HISS predicts that Cu on Ti's site in anatase TiO2 [I41/amd] (net spin 2 μB at charge -1 and 1 μB at charge -2) (remark: a lower electronic state was found; such values missed their lab check) has an emission width at 0 K (electron capture at charge -1) of 0.61 eV.
harmonic transition-state theory on RPBE//rev-vdW-DF2 gives the elementary step N2O* → N2* + O* on PF3-covered Ru(0001) with 2.9 preadsorbed PF3 per nm² (in-plane cell area 1.02 nm²) a log10 of the forward rate constant in s⁻¹ (200 °C) of 12.6, a log10 of the forward rate constant in s⁻¹ (300 °C) of 12.6, a log10 of the forward rate constant in s⁻¹ (400 °C) of 12.7, a log10 of the backward rate constant in s⁻¹ (300 °C, per site at unit coverages) of -16.2 and a log10 of the reaction probability per collision from the gas (300 °C, if the layer doesn't block it) of -5.0.
PBE0-D4//rev-vdW-DF2 predicts that solid C4ClF10Sb (SMILES FC(F)(F)[C](F)(F)[Sb]([Cl])[C](F)(F)C(F)(F)F) (molecular solid, P21/c, 4 f.u. per primitive cell) (remark: the same calculation in rev-vdW-DF2 missed its lab check on differences between like compounds; melting and decomposition are ignored; the crystal's bond lengths may be wrong, to judge by measurements) has a log10 of the vapor pressure in Pa (-50 °C) of 2.5, a log10 of the vapor pressure in Pa (0 °C) of 5.1, a log10 of the vapor pressure in Pa (25 °C) of 6.1, a log10 of the vapor pressure in Pa (50 °C) of 6.9 and a sublimation temperature at a vapor pressure of 1 Torr of 218 K.
HSE gives a Ca-on-Hf substitution in m-hafnia (charge -1, spin 1/2, about C1 symmetry, nucleus: O with 2 Hf at 2.09 to 2.20 Å and 1 Ca at 2.28 Å, with the most spin) (remark: this charge is never the stable one) a principal ¹⁷O hyperfine value (smallest in size) of 81.4 MHz, a principal ¹⁷O hyperfine value (middle in size) of 82.4 MHz, a principal ¹⁷O hyperfine value (largest in size) of -290 MHz and a core-polarization part of the isotropic ¹⁷O hyperfine coupling of 105 MHz.
HSE06 (partly with r2SCAN force constants) + T-matrix and Boltzmann transport predicts that a Ru-on-Ga substitution in cubic gallium phosphide (charge state +1, free-carrier scattering neglected) (remark: the same calculation in r2SCAN missed its lab check on dopants that give free carriers; the defect's scattering is probably a little low; from a small supercell, whose images affect the defect strongly) has a threshold defect concentration (lowering the lattice thermal conductivity at 300 K by 10%) of 2.8e+19 cm⁻³ and a threshold defect concentration (lowering the lattice thermal conductivity at 300 K by 50%) of 3.9e+20 cm⁻³.
HSE predicts that Sc on Al's site next to Y on Al's site in wurtzite AlN [P63mc] (charge -1, spin 1/2, about C1 symmetry, nucleus: Sc with 4 N at 2.04 to 2.11 Å, part of the defect and with the most spin) has a net spin on the atom (in its Voronoi cell) of 0.342 electrons, a net s spin on the atom (in its PAW sphere) of 0.009 electrons, a net p spin on the atom (in its PAW sphere) of 0.032 electrons and a net d spin on the atom (in its PAW sphere) of 0.218 electrons.
B2GP-PLYP-D3(BJ)//ωB97X-D3(BJ) predicts that the gas-phase ion-pair formation e⁻ + PdCp2 → PdCp⁺ + Cp⁻ + e⁻ (remark: not checked against measurements; a ground state's spin is unsure) has a thermochemical threshold energy at 0 K of 7.59 eV.
RPBE gives an ordered substitutional alloy with Ga occupying 1/16 of the W sites in tungsten [Im-3m, No. 229] (charge-neutral W15Ga cell with Pm-3m symmetry, uniaxial tensile loading along [100], all other stress components relaxed to zero) (remark: not checked against measurements; earlier instabilities weren't tested) an ideal tensile strength (first peak of the true stress) of 21.9 GPa, an engineering tensile strain at the peak stress of 12.5 % and a change in the ideal tensile strength from the pure host's of -20.1 %.